Formula, Space group, System, Method, Remark, Result
wurtzite AlP, -, at the lattice parameters of GaP, DFT-PBE, -, orientationally averaged effective hole mass (harmonic average) 0.434 m_0
orthorhombic GaInSTe, "Fmmm, orthorhombic", 3 GPa, DFT (LDA), "doubtful: the k-mesh, or the interpolation on it, may be too coarse", volume per atom 23.0 Å^3/atom
orthorhombic AlGa₇Sb₈, "Pmm2, orthorhombic", "under biaxial strain of -2.4% in the (001) plane, other dimensions fixed", HSE06@PBE, -, theoretical band gap 1.06 eV
ScIn3N4, Pm-3m, -, DFT-PBEsol, -, density ρ 7.532 g cm⁻³; mean NN distance 2.307 Å; cell parameter a 4.614 Å; average In-site bond length (6 nearest neighbors) 2.307 Å
orthorhombic Zn₃MgCl₈, "Immm, orthorhombic", -, DFT-r2SCAN, -, theoretical band gap 3.71 eV
rhombohedral Sn₂Au₃Ag₃, "R3̄m, rhombohedral", -, DFT-PBE, -, DOS within ~0.2 eV of E_F 0.259 states/eV per atom
monoclinic Al₄PAs₂Sb, "Pm, monoclinic", -1.5% isotropic strain within the (010) plane, DFT-PBEsol, -, volume per atom 23.2 Å^3/atom
cubic GaLaO₃, -, -, MACE-MPA-0+D3(BJ) (machine-learned potential), -, ΔH_f -2.89 eV/atom
LuGdBr₆, -, ultrathin sheet, PW91+U, -, maximum atom-resolved spin moment 7.015 μ_B
monoclinic TiSi₂O₆, "C2, monoclinic", -1.6% isotropic strain within the (001) plane, DFT-PBEsol, -, longest Si–X distance (X = first-shell neighbor) 1.630 Å; out-of-plane strain ε_⊥ for the (001) orientation 0.066 %
monoclinic PbGeO₃, "Cm, monoclinic", +1% [100] uniaxial strain, DFT (LDA), -, strain-induced change in total energy 0.032 meV per atom; applied uniaxial stress (σ > 0 for tension) 0.436 GPa
rock-salt HfC, -, -, DFT-PBE, without LO-TO splitting, highest Γ-point phonon frequency 432 cm-1